Calculated properties

crystal	symmetry	theory	E_f [eV atom⁻¹]
Ba2ZnO2Cl2	C2/m	DFT-PBEsol	-2.34